Calculations on Cs2SrP2O6 (R-3m) with r²SCAN yield a mean Bader basin volume (Cs) of 32.1 Å³, a mean Bader basin volume (Sr) of 17.3 Å³, a mean Bader basin volume (P) of 5.5 Å³ and a mean Bader basin volume (O) of 17.0 Å³.

With r²SCAN, we obtain for Ti5MnCo6 (Cmmm) a mean Bader basin volume (Ti) of 9.7 Å³, a mean Bader basin volume (Mn) of 12.3 Å³ and a mean Bader basin volume (Co) of 16.0 Å³.